Computed values

a-Ga-Zn-O (cation ratio Ga:Zn = 1:1), O atom (neighbours Ga at 1.83 Å (which has 5 O), Ga at 1.90 Å (5 O), Zn at 2.18 Å (6 O)), quenched, defect-free, sample ID 4, 1 eV broadening applied, energy calibrant: measured ZnO peak
functional: r2SCAN with half a core hole
remark: not checked against measurements; a learned potential made the glass
O K-edge σ_abs at peak 1 of 2: 1.26 Mb
X-ray absorption cross-section σ at the 2nd of 2 O K-edge peaks: 0.75 Mb

amorphous 3:2:1 indium-gallium-zinc oxide, O atom (bonded to 2 In, 1 Ga and 1 Zn; 3.27 Å from the defect) at an O vacancy holding two H (charge +2; as one H on metal and a hydroxyl; the missing O was bonded to 2 In and 2 Ga; nearest metals Ga at 1.7 Å, In at 2.3 Å, In at 2.4 Å, Ga at 2.6 Å and In at 3.5 Å)
functional: r2SCAN meta-GGA
remark: such values missed their lab check; a learned potential made the glass; the sign means little, as η is near 1
NQCC C_Q for ¹⁷O: 2.18 MHz
asymmetry η_Q of the quadrupole coupling tensor: 0.90